Calculated properties

When the hexagonal YPtP(11-20) surface (space group P-6m2) (10.2 Å thin film) is calculated with LDA, the work function is 4.36 eV.
When the trigonal Hf<sub>2</sub>S(11-20) surface (space group P-3m1) (10.3 Å thin film) is calculated with r2SCAN+SOC, the work function is 3.33 eV.
When the monoclinic ordered Hf<sub>0.5</sub>Zr<sub>0.5</sub>N(010) surface (space group C2/m) (6.3 Å thin film) is calculated with r²SCAN, the work function is 3.94 eV.
We ran PBEsol on the tetragonal YTi<sub>2</sub>Co<sub>3</sub>(110) surface (space group P4/mmm) (4.2 Å thin film) and found that its work function is 3.59 eV.